BaFI in F-43m, at p = 4 GPa by HSE06@PBE -> calculated band gap 6.49 eV